First-principles data

Al<sub>2</sub>Fe<sub>3</sub>Ti (P4/mmm, No. 123) was studied in GGA-PBEsol, where its density of states within about 0.2 eV of the Fermi energy equals 0.989 states/eV per atom, its spin polarization near the Fermi level equals -54.78 % and its maximum spin magnetic moment on a single atom equals 0.951 μ_B.
Within DFT-LDA, TiPd2Cu4 (C2/m) is found to have a density of states within about 0.2 eV of the Fermi energy of 0.413 states/eV per atom.
RhLiZnGa (Pm) (+2.25% uniaxial strain along [001], other dimensions held) was studied in GGA-PBEsol, where its density of states within about 0.2 eV of the Fermi energy equals 0.288 states/eV per atom, its strain energy equals 3.199 meV/atom and its uniaxial stress (tension positive) equals 3.559 GPa.
infinite-layer CuSrO<sub>2</sub> was studied in PBEsol+SOC, where its density of states within about 0.2 eV of the Fermi energy equals 0.183 states/eV per atom.
RuAg6Pd2 (Immm) (on the lattice of RuPd2Pt6) was studied in GGA-PBEsol (remark: doubtful), where its density of states within about 0.2 eV of the Fermi energy equals 0.784 states/eV per atom and its maximum spin magnetic moment on a single atom equals 1.220 μ_B.
NiNa<sub>2</sub>S<sub>2</sub> (Ibam, No. 72) was studied in GGA-PBEsol (remark: not the ground state), where its density of states within about 0.2 eV of the Fermi energy equals 0.681 states/eV per atom, its spin polarization near the Fermi level equals 16.12 %, its Hill-averaged shear modulus G<sub>H</sub> equals 14.60 GPa, its E<sub>VRH</sub> equals 39.07 GPa, its maximum spin magnetic moment on a single atom equals 0.792 μ_B and its Poisson's ratio (Hill) equals 0.338.
Ni<sub>3</sub>Si (Fm-3m, No. 225) was studied in PBEsol+SOC, where its density of states within about 0.2 eV of the Fermi energy equals 0.666 states/eV per atom.
Sc2TeS (R-3m) was studied in GGA-PBEsol, where its density of states within about 0.2 eV of the Fermi energy equals 0.461 states/eV per atom and its mean carrier speed at the Fermi energy equals 2.866 10⁵ m/s.
Rh<sub>2</sub>TaMg (P4/mmm, No. 123) was studied in vdW-DF, where its density of states within about 0.2 eV of the Fermi energy equals 0.890 states/eV per atom and its mean carrier speed at the Fermi energy equals 3.222 10⁵ m/s.
Within revTPSS, CoLaC<sub>2</sub> (P4/nmm, No. 129) (lattice parameters set to ScCoC<sub>2</sub> values) is found to have a density of states within about 0.2 eV of the Fermi energy of 0.372 states/eV per atom.
TaGe<sub>2</sub> (I4/mmm, No. 139) was studied in WC, where its density of states within about 0.2 eV of the Fermi energy equals 0.279 states/eV per atom and its mean carrier speed at the Fermi energy equals 7.802 10⁵ m/s.
Within HSE12, TiNbSe<sub>4</sub> (Cmmm, No. 65) is found to have a density of states within about 0.2 eV of the Fermi energy of 0.342 states/eV per atom.
ZnCoTi<sub>6</sub> (I4/mmm, No. 139) was studied in HSE03, where its density of states within about 0.2 eV of the Fermi energy equals 0.687 states/eV per atom, its spin polarization near the Fermi level equals 4.03 % and its maximum spin magnetic moment on a single atom equals 1.798 μ_B.
Y<sub>3</sub>B (R-3m, No. 166) (lattice parameters set to Y<sub>3</sub>C values) was studied in vdW-DF, where its density of states within about 0.2 eV of the Fermi energy equals 1.771 states/eV per atom and its mean carrier speed at the Fermi energy equals 1.834 10⁵ m/s.
Au<sub>3</sub>Y<sub>2</sub>Si (Pmm2, No. 25) (under biaxial strain of +0.5% in the (100) plane) was studied in vdW-DF-C09, where its density of states within about 0.2 eV of the Fermi energy equals 0.463 states/eV per atom.
Mg6MnAs2 (P-62m) (-1.5% uniaxial strain along [0001]) was studied in PBEsol+SOC, where its density of states within about 0.2 eV of the Fermi energy equals 0.616 states/eV per atom, its maximum spin magnetic moment on a single atom equals 3.395 μ_B and its largest orbital moment magnitude on any atom equals 0.031 μ_B.
Ni<sub>4</sub>AgPtFe<sub>2</sub> (P4/mmm, No. 123) was studied in HISS, where its density of states within about 0.2 eV of the Fermi energy equals 0.190 states/eV per atom, its spin polarization near the Fermi level equals -1.73 % and its maximum spin magnetic moment on a single atom equals 3.682 μ_B.
Within rSCAN, Nb3RuMo4 (P4/mmm) is found to have a density of states within about 0.2 eV of the Fermi energy of 0.877 states/eV per atom.
Within r2SCAN meta-GGA, Zr3AlC (Pm-3m) (+1% biaxial strain in the (001) plane) is found to have a density of states within about 0.2 eV of the Fermi energy of 0.440 states/eV per atom, a strain energy of 3.644 meV/atom and a mean in-plane normal stress in the tension-positive convention of 3.090 GPa.
Within AM05, NiAs-type SnIr (under biaxial strain of +0.75% in the (11-20) plane) is found to have a density of states within about 0.2 eV of the Fermi energy of 0.395 states/eV per atom and a mean carrier speed at the Fermi energy of 7.732 10⁵ m/s.
RuNb<sub>5</sub>Ge<sub>2</sub> (P-4m2, No. 115) was studied in HSE06 hybrid DFT, where its density of states within about 0.2 eV of the Fermi energy equals 0.318 states/eV per atom.
Within HSE06 hybrid DFT, BaAu3Ni2 (P6/mmm) is found to have a density of states within about 0.2 eV of the Fermi energy of 0.301 states/eV per atom.
Within GGA-PBEsol, Al<sub>5</sub>Co<sub>4</sub>Mo (P4/mmm, No. 123) (under biaxial strain of -1.2% in the (001) plane) is found to have a density of states within about 0.2 eV of the Fermi energy of 0.602 states/eV per atom, a strain energy of 1.548 meV/atom and a mean in-plane normal stress in the tension-positive convention of -1.259 GPa.
Within DFT-LDA, ZnSe (P63/mmc) is found to have a density of states within about 0.2 eV of the Fermi energy of 0.172 states/eV per atom and a mean carrier speed at the Fermi energy of 3.625 10⁵ m/s.